DFT results

Calculations on H2O2* → OOH* + H* on Ir(111) with harmonic transition-state theory on RPBE//rev-vdW-DF2 (remark: further bonds break past the saddle) yield a log₁₀ of the forward rate constant k_f (s⁻¹) at 200 °C of 7.6, a log₁₀ of the forward rate constant k_f (s⁻¹) at 300 °C of 8.4, a log₁₀ of the forward rate constant k_f (s⁻¹) at 400 °C of 9.0, a log₁₀(k_−1/s⁻¹), reverse step, per site with θ = 1 for each reacting adsorbate, T = 300 °C of 7.4 and a reactive sticking coefficient at 300 °C (log10) of -6.9. With DFT-r2SCAN, we obtain for Cl at the Σ5 (210)[001] symmetric tilt grain boundary in bcc Mo (one solute atom per 0.89 nm²) (remark: not checked against measurements) a surface segregation energy from a substitutional site in bulk Mo, solute left at its as-cleaved site (negative if bound) of -6.58 eV. Calculations on the aqueous cleavage of the Si-N bond of Si(NH2)2-NH in the ring Si(NH2)2NH(SiH2NH)2 (a cluster model of silicon nitride) by F⁻ (3 further explicit waters, etchant at 1 mol/L, associative path) with ωB97M-V/C-PCM//B3LYP-D4 (remark: this method missed its lab check) yield a ΔG(separated reactants → product complex) at 25 °C of -0.1 kJ/mol. With ωB97M-V//ωB97X-D3(BJ), we obtain for gaseous BMeEt (name: ethyl(methyl)boron) a boron 2p content of the orbital vacated by vertical electron removal of 57 %, a boron 2s content of the orbital vacated by vertical electron removal of 15 %, a hydrogen 1s content of the orbital vacated by vertical electron removal of 13 %, a carbon 2p content of the orbital vacated by vertical electron removal of 5 %, a fraction of the orbital vacated by vertical ionization not spanned by the occupied free-atom shells of 8 % and an rms radius of the hole orbital for vertical ionization of 1.6 Å. With r²SCAN+rVV10//rev-vdW-DF2, we obtain for the reaction TaH* + H* → Ta* + H2* on N-terminated ε-TaN(10-11) (remark: the same calculation in rev-vdW-DF2 missed its lab check; probably too high; no saddle, and the path may rise further; a reactant or product has no intact minimum) a ΔE_max of the proposed path vs. separately adsorbed reactants of 2.25 eV. Calculations on wurtzite AlN co-doped with Ti on 2.08% of cation sites and C on 2.08% of anion sites (stress-free, one quasi-random Al47TiCN47 cell) with DFT-PBEsol (remark: the same calculation in r2SCAN+rVV10 missed its lab check) yield an electronic dielectric constant in the basal plane of 4.66 and an ion-clamped dielectric constant parallel to c of 4.98. Calculations on aluminum antimonide (F-43m) with DFT-HSE06 yield an interatomic separation r(Sb-Al) for the 4 Al atoms closest to Sb of 2.66 Å and a stretching force constant between antimony and each of its 4 nearest aluminum atoms of 5.2 eV/Å². Calculations on gaseous Co(O)H (name: hydridooxocobalt) with ωB97M-V without VV10//ωB97X-D3(BJ) yield a dipole moment of 0.82 D. Calculations on the gas-phase dissociative electron attachment e⁻ + ZnH2 → ZnH + H⁻ with ωB97M-V//ωB97X-D3(BJ) (remark: not checked against measurements) yield a thermochemical reaction threshold ΔE(0 K) of 2.62 eV. With rev-vdW-DF2//r²SCAN+rVV10, we obtain for the reaction Sn* + F* + Al(CH3)3(g) → Sn(CH3)* + AlF(CH3)2(g) at a top Sn atom (originally bonded to 5 O and 1 F) on fluorinated rutile SnO2(110), with 9.3 F per nm² (1.29 nm² cell) (remark: not checked against measurements; a state may be metastable; sensitive to the slab's thickness) a ligand uptake energy (negative = exothermic) of -1.72 eV. With ωB97M-V//r²SCAN+rVV10, we obtain for ethanethiol adsorbed on methylated amorphous SiO2 (a model of SiOCH), with 2.8 Si-CH3 and 1.4 OH per nm² (1.45 nm² cell) (remark: not checked against measurements; one patch of a glass that a learned potential made; the slab may have a lower form) an E_ads of the molecule (negative = bound) of -0.63 eV. With r²SCAN on HSE06 geometries, we obtain for a complex of a substitutional N impurity at the O site and the F interstitial (N_O–F_i) in cubic indium(III) oxide (charge -1, spin 1/2, about C1 symmetry, nucleus: F with 4 In at 2.22 to 2.41 Å and 4 O at 2.44 to 2.53 Å, part of the defect, 4.14 Å from the atom with the most spin) (remark: a lower, rearranged state exists) a Voronoi spin population of the atom of -0.001 electrons. Calculations on the metal-to-metal interface of fcc Cu(001) with an interfacial O dose of 3.5 × 10¹⁴ at/cm² (listed from the bottom up, close-packed rows parallel) with r²SCAN + Landauer transport (remark: this method missed its lab check on sharp joins of pure metals; an idealized interface) yield an area-normalized resistance of 0.493 fΩ m², a ⟨R⟩, average electron reflection probability of 35.4 % and a Landauer conductance divided by cross-sectional area of 0.7182 ×10¹⁵ S/m². Calculations on the reaction Si-CH3 + HCl → Si-Cl + CH4 of one molecule with one Si-CH3 bond in carbon-doped oxide (SiCOH) with one CH3 per Si (amorphous Si22C22O33H66 model) (at one 1.85 Å bond picked for a low product, with the attacked Si bonded to 2 O and 2 C, and the leaving C to 3 H and 1 Si at angles of 110°, 111° and 112° to the bond) with r²SCAN on r²SCAN+rVV10 geometries (remark: not checked against measurements; the glass is a bond-switching model) yield a reactant complex energy with respect to the isolated molecule and the empty glass of 0.27 eV. With r²SCAN+rVV10, we obtain for a single He atom on a pristine freestanding 1H-WSe2 monolayer (in its physisorption well) a distance along the surface normal from the sheet mid-plane of 5.11 Å, a q_Bader(He) of 0.00 e, a nearest-neighbor distance from guest He to sheet Se of 3.94 Å, a maximum displacement d_max of any atom in the sheet of 0.00 Å and a net spin magnetisation of 0.00 μ_B. Calculations on the dissociative (e,2e) reaction of gas-phase SiH3(NC4H8) leading to neutral SiH3 and structurally rearranged NC4H8⁺ (ligand: pyrrolidino) with CCSD(T)//ωB97X-D3(BJ) (remark: not checked against measurements) yield a thermochemical reaction threshold ΔE(0 K) of 9.02 eV. With ωB97M-V//ωB97X-D3(BJ), we obtain for gaseous AlMe3(NH3) (name: amminetrimethylaluminium) a carbon 2p content of the orbital vacated by vertical electron removal of 77 %, an aluminum 3p content of the orbital vacated by vertical electron removal of 9 %, a hydrogen 1s content of the orbital vacated by vertical electron removal of 6 %, a carbon 2s content of the orbital vacated by vertical electron removal of 6 % and an rms radius of the hole orbital for vertical ionization of 1.9 Å. With HSE06 on r²SCAN+rVV10 geometries, we obtain for the 180° wall between polar domains on the (21-30) plane of wurtzite BeO (an IDB* with a kink every 2½ cells, whose step moves those kinks) (remark: not checked against measurements; small changes of the gap are unreliable) a calculated band gap (of a single domain, on the supercell's k-mesh) of 9.65 eV, a calculated band gap (with the walls, on the supercell's k-mesh) of 9.56 eV, a valence-band edge shift with respect to the single domain of 0.07 eV and an E_c − E_c(single domain) of -0.01 eV. Calculations on a substitutional F impurity at the N site (FN) in disilicon dinitride oxide (Cmc21) with r²SCAN with HSE06 band edges (remark: such peaks were too low in GaN) yield a peak photon energy emitted if electron capture by the +2 charge state is radiative of 1.23 eV. Calculations on a substitutional Li impurity at the Hf site (LiHf) in hafnium mononitride (Fm-3m) with DFT-r2SCAN yield a Li Bader charge of 0.89 e, a magnetic moment on the Li atom of 0.0 μ_B, a relaxation volume ΔV_rel of -3.0 Å³ and a shortest Li-N interatomic distance of 2.28 Å. With B2GP-PLYP-D3(BJ)//ωB97X-D3(BJ), we obtain for the gas-phase dissociative ionization e⁻ + CH3CHFCH3 → iPr + F⁺ + 2 e⁻ (parent molecule: 2-fluoropropane) (remark: this method's mean absolute error is over its lab check's limit) a thermochemical reaction threshold ΔE(0 K) of 22.18 eV. With r²SCAN+rVV10, we obtain for HF on clean RuO2(110) (coverage 0.85 per nm², reacted: split into F (on Ru) and H (on O), 1 F-H bond opened) (remark: the slab's magnetism is unchecked; the slab's magnetism is probably much exaggerated) a QTAIM net charge on the adsorbate's original atoms of -0.01 e, a work function change upon adsorption of 0.25 eV and a modulus of the adsorbate's Hirshfeld-projected spin magnetic moment of 0.10 μ_B. Calculations on the reaction Co(iPr-dad)2(g) + Si2H6(g) → CoSi2(s) + 8/3 CH3CCH(g) + 2 CH3CN(g) + C2H4(g) + 2 HCN(g) + 23/3 H2(g) (iPr-dad: 1,4-diisopropyl-1,4-diazabutadiene) with ωB97M-V with measured sublimation enthalpies and rev-vdW-DF2's formation energy of the solid (remark: this method missed its lab check) yield an enthalpy of reaction at 298 K of 8.49 eV. Calculations on the H interstitial (H_i) in scandium trialuminide (Pm-3m) (another low site, H next to 3 Al and 1 Sc, 1.72 Å from the nearest ideal Al site) with DFT-r2SCAN yield a lowest of the three local vibrational mode energies of H (host atoms fixed) of 121 meV, a ħω_2 of H in the frozen host (ω_1 ≤ ω_2 ≤ ω_3) of 121 meV and a ħω_max of the three H modes (fixed host) of 154 meV. Calculations on H2O surface species on an Al3Ti(110) slab with aluminum termination with RPBE//rev-vdW-DF2 (remark: the same calculation in rev-vdW-DF2 missed its lab check) yield an E_ads (negative if bound) of -0.22 eV. With transition-state theory on optB88-vdW//r²SCAN+rVV10, we obtain for the reaction Mo(NtBu)2(NMe2)2 → Mo(NtBu)2(NMe2)* + NMe2* (Mo(NtBu)2(NMe2)2 = bis(tert-butylimido)bis(dimethylamido)molybdenum) at a full inhibitor layer of acetylacetone (enol) (bound by Hacac → C5H7O2* + ½ H2; 2.7 per nm²), less one molecule per cell, on bare W(110) (1.48 nm² cell, gas at 10 Pa) (remark: not checked against measurements; a product has no bond to the surface, and might desorb; its electronic state is in doubt; the product can fall back, so it assumes a further step that takes 1 s; with estimated vibrations) a log10 of the net turnover frequency in s⁻¹ at 150 °C, neglecting competing reactions of -13.2, a log10 of the net turnover frequency in s⁻¹ at 250 °C, neglecting competing reactions of -14.4 and a log10 of the net turnover frequency in s⁻¹ at 350 °C, neglecting competing reactions of -15.3. Calculations on the aqueous cleavage of the Sn-O bond of Sn(OH)2F-OSn(OH)3 (a cluster model of SnO2) by HF with H3O⁺ (3 further explicit waters, etchant at 1 mol/L, its parts already together, a path on which the metal first binds the new group) with PBE0-D3(BJ)/SMD//B3LYP-D4 (remark: this method missed its lab check; the vibrations don't confirm a saddle; includes the metal's uptake of water; the metal may hold too few waters; forms with a further bridge, which can be much lower, were left out) yield a G(TS1) − ΣG(isolated reactants) at 25 °C (Sn–F bond formation and 2 H transfers) of -69.1 kJ/mol. With ωB97M-V/SMD//B3LYP-D4, we obtain for Si–O bond cleavage in Si(OSiH3)F2-OSiH3 (a cluster model of SiO2) by aqueous F⁻ in the presence of NH4⁺ (3 further explicit waters, etchant at 1 mol/L, its parts already together, associative path) (remark: this method missed its lab check) an electronic energy of INT3 (adduct) relative to the separated reactants of -54.9 kJ/mol, an IM4 adduct electronic energy relative to the sum of the isolated reactant energies of -55.4 kJ/mol, an electronic energy of TS4 (Si–O bond cleavage) relative to the separated reactants of -50.4 kJ/mol and an E_elec(PC) rel. to isolated reactants of -79.7 kJ/mol. Calculations on Ta in place of one Al atom 2.3 Å below the Al-terminated θ-CuAl2(001) surface with rev-vdW-DF2 (remark: this method missed its lab check on pure metals) yield a formation energy of substitutional Ta on the Al site (referenced to the elemental solids) of 0.69 eV and an E_seg (vs. equivalent site 4.7 Å deep, negative when this site is preferred) of 0.22 eV. Calculations on one Pd adatom on Si(111):H (one H on each surface Si) with transition-state theory on rev-vdW-DF2 with r²SCAN+rVV10's prefactor (remark: the same calculation in r2SCAN+rVV10 missed its lab check on barriers; it lies within the top layers, so is no ordinary adatom) yield a site-to-site jump frequency per path along the easiest direction at 25 °C of 1.4e+06 s⁻¹, a site-to-site jump frequency per path along the easiest direction at 100 °C of 2.7e+07 s⁻¹, a site-to-site jump frequency per path along the easiest direction at 250 °C of 8.2e+08 s⁻¹ and a site-to-site jump frequency per path along the easiest direction at 400 °C of 5.4e+09 s⁻¹. With HSE06+D3(BJ), we obtain for an O vacancy near the interface of amorphous HfO2 on monolayer WSe2 (2.0 Å into the amorphous HfO2 from interface 2, at a site bonded to 3 Hf, Fermi level at the VBM of monolayer WSe2, against O2 molecules) (remark: one site in one model; not checked against measurements) a defect formation energy in charge state +1 of 4.50 eV. Calculations on a Ga atom (bonded to 5 O at 1.88 to 2.16 Å) in amorphous In-Ga-Zn oxide (In:Ga:Zn = 3:2:1) (defect-free, quenched sample 1) with LAK on r²SCAN geometries (remark: such values missed their lab check; a learned potential made the glass) yield a ⁷¹Ga quadrupole coupling constant (C_Q) of -15.0 MHz.